Calculated properties

At the r²SCAN+U with the gap of HSE06, with independent particles level, V2FeO6 (No. 15) shows an imaginary part of the film's refractive index at 193 nm of 1.16 and an index of refraction of the film at 193 nm of 1.84. At the r²SCAN level, AlEuLaO4 (No. 107) shows a net magnetic moment μ of 0.00 Bohr magnetons per atom. According to r²SCAN, the (221) Al3Cr surface (No. 221) has a workfunction of 4.33 eV. According to r²SCAN+rVV10, the (010) Al2GaP3 surface (No. 9) has a valence band maximum below the vacuum level of 5.87 eV. At the r²SCAN level, Hf3C2O (No. 12) shows a bulk modulus B_0 of 231 GPa. According to HSE, Ga2Mg3Se6 (No. 146) has a calculated E_gap of 2.35 eV. At the r²SCAN level, the (112) AuSmSb2 surface (No. 129) shows a workfunction of 4.37 eV. According to r²SCAN+rVV10, Al3LuC3 (No. 61) has a ΔH_f of -0.49 eV/atom.